Computed values

crystal & system & theory & smallest C–Mo–C bond angle [deg] & θ$_{max}$(C–Mo–C) [deg] \\
\hline
gaseous MoBr2(CO)3⁺ & doublet, cation of: dibromotricarbonylmolybdenum & ωB97X-D3(BJ) & 93 & 174 \\